Relaxed structures from a DFT study of these cases:
- a Ga vacancy with added H near the interface of pseudomorphic Al0.25Ga0.75N on GaN(0001)
- a Ga vacancy near the interface of pseudomorphic Al0.25Ga0.75N on GaN(0001)

They can include metastable forms and reference structures, such as a clean host or a free molecule. Learned potentials proposed many of the starting structures, and made any amorphous part.

A periodic cell (Al20Ga139HN160, charge -2), relaxed in r2SCAN:
320
Lattice="12.7344 0 0 0 11.0283 0 0 0 25.7721" pbc="T T T"
N -0.001 1.841 0.712
N 3.182 1.838 0.669
N 6.366 1.839 0.713
N 9.55 1.838 0.666
N 1.589 4.595 0.713
N 4.775 4.593 0.715
N 7.956 4.595 0.702
N 11.144 4.594 0.711
N 0 7.353 0.667
N 3.181 7.355 0.716
N 6.366 7.352 0.66
N 9.549 7.354 0.702
N 1.592 10.109 0.713
N 4.771 10.109 0.716
N 7.96 10.11 0.713
N 11.141 10.109 0.712
Ga 1.595 0.922 1.333
Ga 4.77 0.923 1.333
Ga 7.963 0.922 1.331
Ga 11.136 0.922 1.33
Ga 3.182 3.671 1.333
Ga 6.369 3.678 1.339
Ga 9.548 3.672 1.324
Ga 12.732 3.677 1.343
Ga 1.585 6.436 1.333
Ga 4.781 6.437 1.328
Ga 7.954 6.436 1.322
Ga 11.143 6.437 1.325
Ga 3.182 9.191 1.346
Ga 6.367 9.183 1.327
Ga 9.55 9.188 1.337
Ga 12.733 9.185 1.331
N 1.593 0.92 3.292
N 4.772 0.92 3.292
N 7.96 0.92 3.29
N 11.14 0.92 3.29
N 0 3.676 3.298
N 3.183 3.673 3.292
N 6.367 3.676 3.295
N 9.55 3.674 3.286
N 1.589 6.434 3.292
N 4.777 6.434 3.289
N 7.957 6.434 3.285
N 11.144 6.435 3.287
N 0 9.188 3.291
N 3.183 9.19 3.3
N 6.366 9.188 3.288
N 9.55 9.19 3.295
Ga -0.001 1.837 3.928
Ga 3.183 1.838 3.933
Ga 6.367 1.838 3.926
Ga 9.55 1.839 3.928
Ga 1.592 4.595 3.928
Ga 4.775 4.596 3.926
Ga 7.96 4.596 3.924
Ga 11.14 4.596 3.924
Ga 3.184 7.351 3.928
Ga 6.368 7.352 3.928
Ga 9.55 7.351 3.924
Ga 12.733 7.352 3.93
Ga 1.59 10.11 3.929
Ga 4.777 10.109 3.928
Ga 7.958 10.109 3.925
Ga 11.142 10.109 3.926
N 0.001 1.837 5.882
N 3.184 1.837 5.885
N 6.367 1.837 5.881
N 9.552 1.837 5.881
N 1.593 4.595 5.882
N 4.775 4.595 5.881
N 7.96 4.595 5.878
N 11.143 4.595 5.879
N 0.001 7.352 5.883
N 3.184 7.351 5.883
N 6.368 7.352 5.881
N 9.551 7.351 5.878
N 1.592 10.109 5.883
N 4.776 10.109 5.882
N 7.959 10.108 5.88
N 11.143 10.109 5.88
Ga 1.591 0.918 6.526
Ga 4.776 0.918 6.525
Ga 7.959 0.918 6.522
Ga 11.143 0.918 6.523
Ga 0 3.675 6.523
Ga 3.184 3.676 6.524
Ga 6.368 3.676 6.522
Ga 9.551 3.676 6.521
Ga 1.592 6.432 6.524
Ga 4.776 6.433 6.524
Ga 7.96 6.432 6.521
Ga 11.142 6.432 6.522
Ga 0 9.19 6.524
Ga 3.184 9.19 6.525
Ga 6.368 9.19 6.524
Ga 9.551 9.189 6.522
N 1.593 0.917 8.476
N 4.776 0.917 8.474
N 7.96 0.918 8.47
N 11.144 0.918 8.472
N 0.002 3.674 8.474
N 3.184 3.674 8.474
N 6.368 3.675 8.473
N 9.552 3.675 8.469
N 1.594 6.432 8.474
N 4.777 6.433 8.473
N 7.96 6.432 8.469
N 11.144 6.432 8.469
N 0.001 9.19 8.473
N 3.184 9.189 8.477
N 6.368 9.189 8.473
N 9.552 9.19 8.473
Ga 0 1.836 9.123
Ga 3.185 1.837 9.121
Ga 6.37 1.836 9.121
Ga 9.552 1.837 9.118
Ga 1.594 4.594 9.122
Ga 4.776 4.595 9.12
Ga 7.962 4.595 9.12
Ga 11.142 4.595 9.119
Ga 3.185 7.349 9.122
Ga 9.552 7.35 9.12
Ga 0.001 7.351 9.119
Ga 6.371 7.35 9.12
Ga 1.591 10.108 9.124
Ga 4.778 10.108 9.123
Ga 7.959 10.11 9.12
Ga 11.145 10.109 9.121
N 0.002 1.834 11.07
N 3.186 1.836 11.066
N 6.369 1.833 11.065
N 9.552 1.835 11.059
N 1.596 4.595 11.07
N 4.773 4.595 11.064
N 7.964 4.594 11.06
N 11.144 4.594 11.06
N 3.186 7.348 11.07
N 6.372 7.35 11.063
N 9.555 7.349 11.061
N 0.004 7.352 11.061
N 1.591 10.108 11.073
N 4.779 10.109 11.07
N 7.957 10.112 11.064
N 11.148 10.11 11.065
Ga 1.594 0.918 11.723
Ga 4.779 0.919 11.724
Ga 7.963 0.921 11.725
Ga 11.14 0.918 11.724
Ga 3.187 3.674 11.722
Ga 6.372 3.676 11.709
Ga 9.553 3.675 11.724
Ga 12.732 3.676 11.711
Ga 1.59 6.433 11.723
Ga 4.782 6.431 11.718
Ga 7.968 6.428 11.731
Ga 11.144 6.431 11.724
Ga 3.186 9.188 11.712
Ga 6.373 9.187 11.719
Ga 9.552 9.188 11.71
Ga 12.732 9.185 11.725
N 0.006 3.673 13.647
N 6.36 3.674 13.631
N 9.549 9.199 13.631
N 1.625 0.932 13.674
N 4.746 0.931 13.673
N 7.991 0.942 13.673
N 11.115 0.937 13.671
N 3.185 3.636 13.673
N 9.562 3.639 13.655
N 1.567 6.449 13.672
N 4.811 6.449 13.668
N 7.937 6.447 13.664
N 11.184 6.443 13.655
N -0.001 9.15 13.675
N 3.186 9.185 13.652
N 6.37 9.152 13.668
Al 3.187 1.833 14.285
Al 9.554 1.85 14.295
Ga 12.732 1.839 14.3
Ga 6.372 1.85 14.31
Ga 1.592 4.592 14.3
Ga 4.788 4.589 14.299
Ga 11.137 4.599 14.302
Ga 3.191 7.345 14.303
Al 6.39 7.341 14.262
Al 12.728 7.343 14.295
Ga 1.591 10.102 14.302
Ga 4.782 10.104 14.302
Ga 7.97 10.108 14.301
Ga 11.132 10.104 14.311
Ga 7.963 4.597 14.359
Ga 9.553 7.351 14.358
N 3.183 1.827 16.175
N 9.574 1.825 16.178
N 7.907 4.424 16.206
N 4.802 4.564 16.248
N 11.181 4.576 16.245
N 0.037 7.341 16.178
N 6.328 7.376 16.153
N 9.68 7.484 16.205
N 7.998 10.1 16.249
N 6.34 1.837 16.256
N 0.015 1.884 16.251
N 1.569 4.572 16.251
N 3.204 7.376 16.253
N 1.632 10.085 16.253
N 4.749 10.07 16.252
N 11.139 10.127 16.256
H 7.166 6.893 16.515
Ga 7.975 0.935 16.846
Al 6.395 3.67 16.843
Ga 9.507 3.711 16.839
Al 12.727 3.687 16.849
Ga 11.095 6.455 16.838
Al 9.57 9.171 16.841
Ga 12.726 9.168 16.845
Ga 1.597 0.918 16.854
Ga 4.766 0.902 16.858
Ga 11.144 0.936 16.858
Ga 3.189 3.661 16.855
Ga 1.594 6.434 16.855
Ga 4.796 6.411 16.872
Al 3.19 9.176 16.852
Ga 6.395 9.188 16.87
N 0.002 3.678 18.744
N 6.356 3.663 18.745
N 3.182 9.186 18.746
N 9.557 9.206 18.744
N 1.624 0.936 18.814
N 4.735 0.931 18.818
N 7.992 0.939 18.813
N 11.115 0.943 18.821
N 3.182 3.635 18.816
N 9.554 3.636 18.811
N 1.562 6.45 18.816
N 4.803 6.451 18.822
N 11.181 6.452 18.81
N 0.002 9.151 18.812
N 6.363 9.157 18.82
N 7.905 6.464 18.991
Al 3.183 1.837 19.411
Ga 6.37 1.847 19.406
Ga 12.732 1.85 19.41
Al 9.549 1.85 19.402
Ga 1.585 4.592 19.409
Ga 4.793 4.589 19.41
Ga 7.951 4.64 19.354
Ga 11.133 4.601 19.397
Al 6.389 7.34 19.423
Ga 9.508 7.337 19.352
Al 12.724 7.347 19.402
Ga 3.185 7.353 19.415
Ga 1.594 10.102 19.408
Ga 4.772 10.102 19.415
Ga 7.973 10.102 19.406
Ga 11.133 10.104 19.406
N 3.18 1.84 21.306
N 9.552 1.835 21.303
N 0.003 7.353 21.302
N 6.329 7.374 21.337
N 0.002 1.879 21.377
N 6.361 1.87 21.377
N 1.557 4.577 21.376
N 4.804 4.577 21.38
N 7.922 4.551 21.382
N 11.175 4.576 21.373
N 3.174 7.391 21.38
N 9.57 7.405 21.381
N 1.623 10.092 21.375
N 4.734 10.095 21.38
N 7.989 10.092 21.378
N 11.114 10.096 21.376
Ga 7.953 6.437 21.888
Ga 1.595 0.923 21.968
Ga 4.767 0.924 21.969
Ga 7.965 0.923 21.963
Ga 11.134 0.924 21.964
Ga 3.183 3.672 21.968
Al 6.372 3.675 21.966
Ga 9.541 3.673 21.957
Al 12.728 3.68 21.968
Ga 1.579 6.438 21.967
Ga 4.774 6.439 21.977
Ga 11.139 6.442 21.957
Al 3.18 9.19 21.972
Ga 6.362 9.189 21.976
Al 9.552 9.186 21.965
Ga 12.73 9.181 21.964
N 1.625 0.939 23.934
N 4.736 0.94 23.935
N 7.992 0.943 23.932
N 11.107 0.941 23.932
N 3.179 3.635 23.934
N 9.553 3.635 23.932
N 0 3.676 23.869
N 6.359 3.674 23.871
N 1.554 6.453 23.934
N 4.802 6.451 23.943
N 7.92 6.455 23.906
N 11.179 6.453 23.932
N -0.001 9.15 23.932
N 3.181 9.19 23.872
N 6.364 9.158 23.942
N 9.549 9.197 23.87
Al 3.181 1.839 24.537
Ga 6.366 1.844 24.524
Al 9.55 1.841 24.532
Ga 12.732 1.843 24.524
Ga 1.585 4.594 24.525
Ga 4.777 4.592 24.526
Ga 7.954 4.602 24.503
Ga 11.143 4.595 24.52
Al 6.371 7.35 24.52
Ga 3.18 7.356 24.529
Ga 9.542 7.353 24.503
Al 12.73 7.351 24.534
Ga 1.592 10.107 24.526
Ga 4.77 10.109 24.529
Ga 7.962 10.111 24.525
Ga 11.136 10.108 24.523

A periodic cell (Al20Ga139HN160, charge -1, net moment 1 μB), relaxed in r2SCAN:
320
Lattice="12.7344 0 0 0 11.0283 0 0 0 25.7721" pbc="T T T"
N 0 1.84 0.711
N 3.183 1.838 0.667
N 6.367 1.84 0.711
N 9.551 1.839 0.665
N 1.59 4.594 0.712
N 4.777 4.594 0.711
N 7.957 4.595 0.71
N 11.144 4.595 0.71
N 0 7.352 0.665
N 3.184 7.354 0.711
N 6.367 7.352 0.665
N 9.551 7.354 0.709
N 1.593 10.108 0.712
N 4.774 10.108 0.711
N 7.961 10.108 0.71
N 11.141 10.108 0.71
Ga 1.596 0.922 1.336
Ga 4.77 0.922 1.335
Ga 7.964 0.922 1.334
Ga 11.137 0.922 1.335
Ga -0.001 3.676 1.347
Ga 3.183 3.67 1.336
Ga 6.367 3.676 1.346
Ga 9.55 3.671 1.334
Ga 1.586 6.436 1.335
Ga 4.78 6.436 1.335
Ga 7.954 6.436 1.334
Ga 11.147 6.436 1.334
Ga -0.001 9.184 1.335
Ga 3.183 9.19 1.348
Ga 6.367 9.184 1.335
Ga 9.551 9.19 1.346
N 1.593 0.92 3.292
N 4.772 0.92 3.291
N 7.96 0.92 3.29
N 11.14 0.92 3.291
N -0.001 3.676 3.298
N 3.183 3.674 3.292
N 6.366 3.677 3.298
N 9.55 3.675 3.29
N 1.589 6.435 3.291
N 4.776 6.435 3.291
N 7.956 6.435 3.29
N 11.144 6.435 3.29
N -0.001 9.188 3.291
N 3.183 9.191 3.299
N 6.366 9.188 3.291
N 9.55 9.191 3.298
Ga -0.001 1.838 3.931
Ga 3.183 1.838 3.935
Ga 6.367 1.838 3.93
Ga 9.55 1.839 3.933
Ga 1.591 4.596 3.931
Ga 4.774 4.596 3.931
Ga 7.959 4.596 3.93
Ga 11.141 4.596 3.93
Ga -0.001 7.353 3.934
Ga 3.183 7.352 3.931
Ga 6.367 7.353 3.934
Ga 9.55 7.352 3.93
Ga 1.59 10.11 3.931
Ga 4.776 10.11 3.931
Ga 7.958 10.11 3.93
Ga 11.143 10.11 3.931
N -0.001 1.838 5.885
N 3.182 1.838 5.886
N 6.366 1.838 5.883
N 9.55 1.839 5.885
N 1.591 4.596 5.884
N 4.774 4.596 5.884
N 7.958 4.596 5.882
N 11.141 4.596 5.883
N -0.001 7.353 5.886
N 3.182 7.353 5.885
N 6.366 7.353 5.885
N 9.55 7.353 5.883
N 1.59 10.11 5.885
N 4.774 10.11 5.885
N 7.958 10.11 5.883
N 11.142 10.11 5.884
Ga 1.59 0.919 6.527
Ga 4.775 0.92 6.526
Ga 7.958 0.92 6.525
Ga 11.141 0.92 6.527
Ga 3.182 3.677 6.526
Ga 6.366 3.677 6.525
Ga 9.549 3.677 6.526
Ga 12.732 3.677 6.527
Ga 1.59 6.434 6.526
Ga 4.774 6.434 6.526
Ga 7.958 6.434 6.525
Ga 11.141 6.434 6.526
Ga 3.182 9.191 6.526
Ga 6.366 9.191 6.526
Ga 9.55 9.191 6.526
Ga 12.733 9.191 6.527
N 1.589 0.919 8.478
N 4.774 0.92 8.476
N 7.957 0.921 8.474
N 11.14 0.92 8.476
N 3.18 3.676 8.476
N 6.366 3.677 8.476
N 9.549 3.678 8.474
N 12.732 3.677 8.479
N 1.589 6.434 8.476
N 4.773 6.434 8.476
N 7.958 6.434 8.473
N 11.14 6.434 8.475
N 3.181 9.191 8.479
N 6.366 9.192 8.476
N 9.549 9.191 8.477
N 12.732 9.191 8.477
Ga 3.182 1.839 9.12
Ga 6.367 1.838 9.122
Ga 9.549 1.841 9.121
Ga 12.731 1.838 9.123
Ga 1.59 4.596 9.122
Ga 4.773 4.595 9.118
Ga 7.959 4.598 9.122
Ga 11.138 4.598 9.123
Ga 3.181 7.352 9.12
Ga 6.368 7.352 9.119
Ga 9.549 7.352 9.122
Ga 12.731 7.353 9.121
Ga 1.588 10.11 9.123
Ga 4.774 10.111 9.12
Ga 7.958 10.113 9.12
Ga 11.141 10.111 9.123
N 3.181 1.838 11.067
N 6.365 1.837 11.07
N 9.549 1.841 11.066
N 12.732 1.837 11.073
N 1.591 4.597 11.072
N 4.77 4.595 11.066
N 7.959 4.599 11.066
N 11.137 4.599 11.068
N 3.179 7.351 11.069
N 6.367 7.353 11.065
N 9.549 7.351 11.067
N 12.731 7.354 11.066
N 1.587 10.11 11.074
N 4.774 10.113 11.07
N 7.957 10.116 11.067
N 11.143 10.112 11.071
Ga 1.589 0.92 11.719
Ga 4.774 0.922 11.719
Ga 7.96 0.924 11.722
Ga 11.136 0.921 11.722
Ga 3.181 3.675 11.717
Ga 6.369 3.68 11.711
Ga 9.546 3.68 11.728
Ga 12.728 3.679 11.709
Ga 1.585 6.435 11.719
Ga 4.774 6.432 11.708
Ga 7.962 6.432 11.73
Ga 11.137 6.436 11.727
Ga 3.182 9.19 11.707
Ga 6.369 9.193 11.709
Ga 9.548 9.189 11.713
Ga 12.728 9.188 11.722
N 6.361 3.68 13.641
N 12.732 3.677 13.649
N 9.545 9.196 13.642
N 1.619 0.934 13.674
N 4.742 0.936 13.673
N 7.987 0.946 13.675
N 11.109 0.94 13.673
N 3.178 3.638 13.672
N 9.55 3.648 13.668
N 4.801 6.446 13.658
N 1.558 6.452 13.673
N 7.929 6.452 13.672
N 11.17 6.45 13.668
N 3.183 9.188 13.652
N 6.369 9.162 13.659
N 12.73 9.154 13.676
Al 6.377 7.347 14.245
Al 3.181 1.836 14.278
Ga 12.729 1.841 14.294
Ga 6.367 1.852 14.301
Al 9.549 1.853 14.289
Ga 1.586 4.595 14.292
Ga 4.779 4.591 14.29
Ga 11.133 4.602 14.298
Ga 3.185 7.347 14.292
Al 12.722 7.348 14.288
Ga 1.588 10.105 14.295
Ga 4.78 10.107 14.292
Ga 7.965 10.114 14.292
Ga 11.13 10.108 14.303
Ga 7.953 4.612 14.366
Ga 9.536 7.352 14.366
N 6.181 7.459 16.107
N 3.177 1.831 16.172
N 9.567 1.835 16.178
N 0.009 1.883 16.249
N 7.903 4.457 16.234
N 1.56 4.573 16.249
N 4.793 4.561 16.247
N 0.02 7.346 16.177
N 3.181 7.377 16.25
N 9.651 7.473 16.233
N 4.741 10.088 16.249
N 7.998 10.109 16.248
N 6.342 1.849 16.254
N 11.176 4.579 16.25
N 1.627 10.087 16.25
N 11.132 10.126 16.255
Ga 1.593 0.918 16.848
Ga 7.971 0.942 16.841
Ga 3.178 3.661 16.848
Al 6.382 3.674 16.838
Ga 9.513 3.707 16.834
Al 12.725 3.684 16.845
Ga 1.58 6.431 16.85
Ga 11.101 6.453 16.835
Al 3.187 9.18 16.844
Al 9.565 9.183 16.837
Ga 12.726 9.175 16.842
Ga 4.761 0.916 16.851
Ga 11.142 0.937 16.85
Ga 4.775 6.401 16.861
Ga 6.396 9.209 16.86
H 7.994 6.413 17.832
N 0.002 3.677 18.742
N 6.355 3.667 18.747
N 3.185 9.185 18.74
N 9.556 9.206 18.746
N 1.624 0.935 18.811
N 4.736 0.933 18.814
N 7.992 0.943 18.81
N 11.115 0.944 18.816
N 3.18 3.634 18.812
N 9.556 3.637 18.813
N 1.562 6.448 18.813
N 4.806 6.445 18.815
N 11.183 6.45 18.812
N 0.002 9.15 18.809
N 6.371 9.159 18.814
N 7.928 6.452 18.86
Ga 0.001 1.847 19.41
Al 3.181 1.835 19.41
Ga 6.365 1.84 19.406
Al 9.554 1.843 19.403
Ga 1.585 4.589 19.41
Ga 4.78 4.582 19.413
Ga 7.953 4.567 19.39
Ga 11.145 4.595 19.402
Al 0 7.349 19.403
Ga 3.181 7.355 19.409
Al 6.352 7.362 19.403
Ga 9.573 7.373 19.389
Ga 1.596 10.103 19.405
Ga 4.768 10.105 19.409
Ga 7.973 10.114 19.409
Ga 11.142 10.112 19.405
N 3.183 1.837 21.303
N 9.551 1.838 21.301
N 0.003 7.353 21.3
N 6.369 7.351 21.295
N 0.002 1.877 21.373
N 6.366 1.874 21.372
N 1.559 4.575 21.373
N 4.806 4.575 21.375
N 7.924 4.576 21.363
N 11.177 4.576 21.372
N 3.185 7.389 21.372
N 9.551 7.392 21.363
N 1.627 10.089 21.37
N 4.743 10.088 21.372
N 7.992 10.092 21.373
N 11.113 10.091 21.372
Ga 1.598 0.921 21.97
Ga 4.77 0.921 21.97
Ga 7.966 0.924 21.968
Ga 11.136 0.923 21.968
Al -0.001 3.677 21.971
Ga 3.182 3.668 21.972
Al 6.368 3.675 21.968
Ga 9.55 3.67 21.963
Ga 1.585 6.436 21.969
Ga 4.784 6.436 21.968
Ga 7.957 6.435 21.964
Ga 11.148 6.437 21.963
Ga 0.001 9.182 21.968
Al 3.184 9.189 21.971
Ga 6.37 9.182 21.968
Al 9.553 9.19 21.967
N 1.627 0.938 23.931
N 4.74 0.938 23.931
N 7.994 0.939 23.93
N 11.108 0.94 23.93
N 3.183 3.635 23.932
N 9.55 3.636 23.927
N 0 3.676 23.867
N 6.367 3.676 23.865
N 1.557 6.453 23.93
N 4.811 6.453 23.929
N 7.924 6.453 23.926
N 11.178 6.454 23.927
N 0.001 9.15 23.929
N 6.367 9.149 23.928
N 3.184 9.19 23.867
N 9.551 9.19 23.864
Ga 0 1.842 24.529
Al 3.184 1.837 24.539
Ga 6.367 1.842 24.528
Al 9.551 1.839 24.536
Ga 1.588 4.593 24.529
Ga 4.78 4.593 24.528
Ga 7.956 4.593 24.526
Ga 11.145 4.594 24.526
Al 0 7.352 24.537
Ga 3.184 7.356 24.529
Al 6.368 7.352 24.537
Ga 9.552 7.356 24.526
Ga 1.595 10.107 24.529
Ga 4.772 10.106 24.529
Ga 7.964 10.107 24.527
Ga 11.139 10.107 24.527

A periodic cell (Al20Ga139HN160, charge -1, net moment 1 μB), relaxed in r2SCAN:
320
Lattice="12.7344 0 0 0 11.0283 0 0 0 25.7721" pbc="T T T"
N -0.001 1.839 0.714
N 3.182 1.837 0.67
N 6.366 1.838 0.715
N 9.55 1.836 0.669
N 1.589 4.593 0.715
N 4.775 4.592 0.716
N 7.956 4.593 0.708
N 11.144 4.593 0.712
N -0.001 7.351 0.667
N 3.181 7.353 0.716
N 6.366 7.35 0.664
N 9.549 7.353 0.706
N 1.592 10.107 0.714
N 4.771 10.107 0.716
N 7.96 10.107 0.713
N 11.14 10.107 0.712
Ga 1.595 0.921 1.336
Ga 4.769 0.921 1.336
Ga 7.963 0.92 1.335
Ga 11.136 0.92 1.334
Ga 3.182 3.669 1.337
Ga 6.368 3.676 1.344
Ga 9.549 3.67 1.331
Ga 12.732 3.675 1.346
Ga 1.585 6.435 1.335
Ga 4.78 6.435 1.333
Ga 7.953 6.435 1.329
Ga 11.145 6.436 1.331
Ga 3.182 9.189 1.348
Ga 6.367 9.182 1.332
Ga 9.55 9.187 1.343
Ga 12.732 9.183 1.334
N 1.593 0.919 3.293
N 4.773 0.92 3.294
N 7.96 0.919 3.293
N 11.14 0.919 3.292
N 0 3.675 3.3
N 3.183 3.673 3.294
N 6.367 3.676 3.299
N 9.55 3.674 3.29
N 1.589 6.434 3.293
N 4.777 6.434 3.292
N 7.957 6.434 3.289
N 11.144 6.434 3.29
N 0 9.188 3.292
N 3.183 9.19 3.301
N 6.367 9.187 3.291
N 9.55 9.189 3.298
Ga 0 1.837 3.929
Ga 3.183 1.837 3.934
Ga 6.367 1.837 3.929
Ga 9.551 1.838 3.931
Ga 1.592 4.595 3.929
Ga 4.775 4.595 3.928
Ga 7.96 4.596 3.927
Ga 11.141 4.595 3.927
Ga -0.001 7.352 3.931
Ga 3.184 7.351 3.929
Ga 6.367 7.351 3.931
Ga 9.55 7.351 3.926
Ga 1.59 10.109 3.93
Ga 4.776 10.109 3.929
Ga 7.958 10.109 3.927
Ga 11.143 10.109 3.928
N 0.001 1.838 5.884
N 3.184 1.838 5.888
N 6.367 1.838 5.884
N 9.552 1.838 5.885
N 1.593 4.596 5.885
N 4.776 4.596 5.885
N 7.96 4.596 5.883
N 11.143 4.595 5.883
N 0.001 7.353 5.885
N 3.184 7.352 5.885
N 6.368 7.352 5.885
N 9.551 7.352 5.882
N 1.592 10.11 5.885
N 4.776 10.11 5.885
N 7.959 10.11 5.883
N 11.144 10.11 5.883
Ga 1.592 0.919 6.525
Ga 4.776 0.919 6.524
Ga 7.959 0.919 6.521
Ga 11.144 0.919 6.522
Ga 0.001 3.676 6.522
Ga 3.184 3.677 6.524
Ga 6.368 3.677 6.523
Ga 9.552 3.677 6.521
Ga 1.593 6.433 6.523
Ga 4.776 6.434 6.523
Ga 7.96 6.433 6.521
Ga 11.143 6.433 6.521
Ga 0.001 9.191 6.523
Ga 3.184 9.191 6.524
Ga 6.368 9.191 6.523
Ga 9.552 9.191 6.521
N 1.593 0.919 8.477
N 4.777 0.92 8.476
N 7.96 0.921 8.473
N 11.145 0.92 8.474
N 0.003 3.676 8.476
N 3.185 3.677 8.476
N 6.369 3.677 8.477
N 9.552 3.677 8.473
N 1.594 6.434 8.475
N 4.777 6.434 8.476
N 7.961 6.434 8.473
N 11.145 6.434 8.472
N 0.002 9.192 8.474
N 3.184 9.191 8.479
N 6.368 9.191 8.475
N 9.552 9.192 8.475
Ga 0.001 1.838 9.119
Ga 3.185 1.839 9.117
Ga 6.369 1.838 9.117
Ga 9.553 1.839 9.114
Ga 1.594 4.597 9.118
Ga 4.776 4.597 9.117
Ga 7.963 4.598 9.116
Ga 11.144 4.597 9.114
Ga 0.002 7.354 9.115
Ga 3.185 7.352 9.118
Ga 6.37 7.353 9.115
Ga 9.553 7.352 9.115
Ga 1.591 10.11 9.12
Ga 4.778 10.111 9.118
Ga 7.96 10.112 9.115
Ga 11.146 10.111 9.117
N 0.003 1.837 11.07
N 3.185 1.84 11.067
N 6.369 1.837 11.069
N 9.554 1.838 11.062
N 1.597 4.598 11.07
N 4.774 4.598 11.068
N 7.965 4.598 11.067
N 11.145 4.597 11.062
N 0.004 7.355 11.061
N 3.186 7.351 11.07
N 6.371 7.354 11.065
N 9.555 7.352 11.062
N 1.591 10.112 11.072
N 4.778 10.113 11.07
N 7.958 10.115 11.064
N 11.149 10.113 11.066
Ga 1.594 0.921 11.717
Ga 4.777 0.922 11.716
Ga 7.964 0.922 11.716
Ga 11.143 0.92 11.717
Ga 0.001 3.678 11.704
Ga 3.186 3.676 11.716
Ga 6.37 3.679 11.7
Ga 9.557 3.676 11.709
Ga 1.591 6.437 11.716
Ga 4.78 6.436 11.713
Ga 7.968 6.438 11.715
Ga 11.147 6.436 11.716
Ga -0.001 9.189 11.719
Ga 3.185 9.191 11.706
Ga 6.371 9.193 11.711
Ga 9.553 9.192 11.703
N 0.006 3.677 13.646
N 6.368 3.68 13.64
N 3.186 9.191 13.649
N 9.549 9.201 13.63
N 1.625 0.937 13.673
N 4.747 0.938 13.672
N 7.992 0.945 13.672
N 11.114 0.941 13.67
N 3.188 3.641 13.673
N 9.559 3.645 13.659
N 11.184 6.447 13.654
N 1.567 6.453 13.67
N 4.811 6.453 13.668
N 7.936 6.456 13.666
N -0.001 9.155 13.672
N 6.37 9.159 13.665
Ga 0.001 1.841 14.295
Al 3.186 1.838 14.28
Ga 6.371 1.845 14.295
Al 9.555 1.847 14.281
Ga 1.594 4.598 14.293
Ga 4.783 4.597 14.293
Ga 7.969 4.616 14.275
Ga 11.147 4.605 14.293
Al 12.731 7.35 14.288
Ga 3.188 7.352 14.296
Al 6.381 7.353 14.255
Ga 9.564 7.361 14.347
Ga 1.59 10.107 14.296
Ga 4.779 10.109 14.293
Ga 7.969 10.111 14.293
Ga 11.134 10.107 14.302
N 6.322 7.382 16.148
N 3.185 1.836 16.173
N 9.561 1.839 16.173
N 0.011 1.885 16.248
N 6.358 1.859 16.249
N 7.927 4.348 16.179
N 1.57 4.579 16.247
N 4.803 4.575 16.249
N 11.187 4.58 16.243
N 0.031 7.347 16.173
N 3.201 7.384 16.249
N 9.658 7.46 16.204
N 1.628 10.091 16.248
N 4.748 10.085 16.247
N 7.995 10.101 16.244
N 11.125 10.123 16.25
H 7.174 6.946 16.525
Al 0.005 3.687 16.849
Ga 11.105 6.463 16.839
Al 3.186 9.185 16.85
Al 9.56 9.162 16.838
Ga 12.726 9.174 16.844
Ga 1.597 0.92 16.853
Ga 4.763 0.911 16.857
Ga 7.974 0.925 16.854
Ga 11.148 0.929 16.858
Ga 3.18 3.666 16.856
Al 6.332 3.655 16.879
Ga 9.586 3.68 16.873
Ga 1.591 6.441 16.854
Ga 4.783 6.425 16.873
Ga 6.385 9.201 16.866
N 0.002 3.676 18.742
N 3.182 9.187 18.741
N 9.552 9.195 18.738
N 1.624 0.936 18.811
N 4.738 0.931 18.813
N 7.992 0.936 18.812
N 11.112 0.939 18.815
N 3.182 3.635 18.813
N 9.556 3.631 18.817
N 6.354 3.662 18.754
N 4.799 6.449 18.818
N 11.179 6.449 18.806
N 1.56 6.45 18.813
N 0 9.15 18.806
N 6.363 9.151 18.813
N 7.9 6.433 18.933
Ga 9.506 7.327 19.348
Al 3.182 1.835 19.413
Ga 6.368 1.838 19.419
Al 9.551 1.838 19.414
Ga 12.732 1.846 19.413
Ga 1.584 4.592 19.413
Ga 4.782 4.591 19.423
Ga 7.951 4.62 19.391
Ga 11.144 4.601 19.41
Al 6.384 7.333 19.411
Al 12.724 7.348 19.404
Ga 3.181 7.356 19.417
Ga 1.593 10.102 19.409
Ga 4.77 10.098 19.416
Ga 7.971 10.095 19.409
Ga 11.13 10.097 19.406
N 3.181 1.837 21.304
N 9.551 1.831 21.305
N 0 7.35 21.3
N 6.342 7.362 21.321
N 0 1.875 21.374
N 6.362 1.867 21.378
N 1.557 4.574 21.375
N 4.805 4.574 21.381
N 7.924 4.55 21.386
N 11.175 4.573 21.374
N 3.176 7.389 21.377
N 9.558 7.393 21.366
N 1.622 10.089 21.372
N 4.736 10.09 21.376
N 7.988 10.088 21.374
N 11.11 10.09 21.372
Ga 7.952 6.432 21.924
Ga 1.595 0.92 21.972
Ga 4.765 0.919 21.975
Ga 7.965 0.917 21.972
Ga 11.135 0.918 21.97
Ga 3.181 3.668 21.975
Al 6.369 3.671 21.976
Ga 9.546 3.666 21.97
Al 12.73 3.676 21.973
Ga 1.579 6.436 21.971
Ga 4.777 6.438 21.979
Ga 11.138 6.44 21.96
Al 3.18 9.188 21.975
Ga 6.363 9.182 21.975
Al 9.55 9.18 21.963
Ga 12.73 9.179 21.967
N 1.625 0.937 23.933
N 4.737 0.937 23.935
N 7.992 0.938 23.934
N 11.107 0.937 23.932
N 3.18 3.633 23.935
N 9.552 3.632 23.935
N -0.001 3.674 23.869
N 6.361 3.671 23.874
N 4.804 6.45 23.939
N 1.554 6.451 23.933
N 7.921 6.451 23.915
N 11.177 6.451 23.929
N 12.733 9.148 23.93
N 3.181 9.188 23.871
N 6.364 9.152 23.937
N 9.549 9.191 23.866
Al 3.181 1.836 24.541
Ga 6.366 1.84 24.531
Al 9.55 1.837 24.539
Ga 12.732 1.841 24.529
Ga 1.585 4.591 24.53
Ga 4.776 4.59 24.532
Ga 7.954 4.596 24.517
Ga 11.144 4.593 24.526
Al 6.369 7.348 24.53
Al 12.73 7.35 24.537
Ga 3.18 7.354 24.532
Ga 9.544 7.351 24.515
Ga 1.592 10.105 24.529
Ga 4.77 10.105 24.532
Ga 7.962 10.105 24.528
Ga 11.136 10.104 24.526
